DFT results

crystal; space group; system; theory; remark; result
SrAg2Sn2 (100); I4/mmm; slab thickness = 6.9 Å; vdW-DF2; -; surface energy γ 0.6 J/m2
Sn2SiGe3 (11-20); P3m1; H-terminated 4.2 Å slab; GGA-PBE; -; "distance between the slab's top and bottom atomic planes, not counting H 2.269 Å; d_min (non-H atoms only) 2.415 Å"
GaAl2P3 (11-20); P3m1; slab thickness = 3.9 Å; revPBE; -; CBM depth below vacuum 3.5 eV
CoRuSi4; P4/mmm; -; LDA; -; density of states within about 0.4 eV of the Fermi energy 0.419 states/eV per atom
Li3SbO4 (100); I4/mmm; slab thickness = 10.4 Å; LDA; -; ionization potential (IP) 6.1 eV
CaCl2; R-3m; 2D form, thickness 1 layer; HSE06@PBE; -; CBM depth below vacuum 1.7 eV
TiSiO4 (010); Cmmm; slab thickness = 12.7 Å; PBEsol+U; doubtful: it includes the strain energy of another functional's geometry; surface energy γ 1.3 J/m2
CdSnTe3; R3m; point defect Cd_Te^0 (next to 3 Cd and 3 Sn), 35-atom supercell; GGA-PBE; -; density of states within about 0.4 eV of the Fermi energy 0.578 states/eV per atom
ZrSSe; P3m1; 2D form, N = 3 layers; PBE+D3(BJ); -; ionization potential (IP) 5.7 eV
HfZrSe4; P2_1/m; -; GGA-PBE; -; mean atomic volume 24 Å³ per atom
ScN; -; (001)-oriented film, thickness ≈ 11 Å, Al substituted for the outermost Sc; GGA-PBE; -; ionization potential (IP) 5.3 eV
LaRuSi; P4/nmm; Cu substituting for Ru, 1 in 8; GGA-PBEsol; -; density of states within about 0.4 eV of the Fermi energy 0.648 states/eV per atom